Simulation summary

The band of the torsion of OH bonded to Hf (one mode per cell) at the reacting site before the step Hf-O-H* + ZnEt2 → Hf-O-ZnEt* + C2H6 (earlier: HfCl4 binds at O-H and loses Cl as HCl, then H2O replaces the grafted group's Cl with OH, releasing HCl (three times)) on OH-terminated α-cristobalite SiO2(101) with 4.9 single Si-OH groups per nm² (simulation cell of 1.6 nm²) was studied in DFT (PBEsol) (remark: not checked against measurements; less sure, as it couples to atoms that were held; rough, from few k-points), where its IR intensity per cell summed over both in-plane directions equals 11 km/mol.